Computed values

Q: What does r2SCAN+rVV10 give for a-As-Te-Ge (30 at.% Te and 29 at.% Ge, balance As) (remark: a learned potential made the glass)?
A: The density ρ is 5.23 g cm⁻³.

Q: What does r2SCAN+rVV10 give for a-Ge-Te-Ag (35 at.% Te and 21 at.% Ag, balance Ge) (remark: a learned potential made the glass; this method failed its lab check; its conductivities tend to be low)?
A: The k<sub>AF</sub> (T = 300 K) is 0.196 W/m-K and the thermal diffusivity α at 300 K is 0.129 mm²/s.

Q: What does hybrid DFT (HSE06) give for N substituting for O (NO) in a-HfO<sub>2</sub> (site-to-site average) (remark: this method failed its lab check; a learned potential made the glass)?
A: The (+1/0) defect level above the top of the valence band is 2.15 eV, the (+1/0) defect level below the bottom of the conduction band is 3.47 eV, the (0/-1) defect level above the top of the valence band is 1.89 eV, the (0/-1) defect level below the bottom of the conduction band is 3.73 eV, the (+1/-1) defect level above the top of the valence band is 2.02 eV and the (+1/-1) defect level below the bottom of the conduction band is 3.60 eV.

Q: What does r2SCAN+rVV10 give for a-ITZO (Sn:In:Zn = 53:35:12) (remark: a learned potential made the glass)?
A: The average BEC of In is 3.34 e, the average BEC of O is -2.10 e, the average BEC of Sn is 4.06 e and the average BEC of Zn is 2.20 e.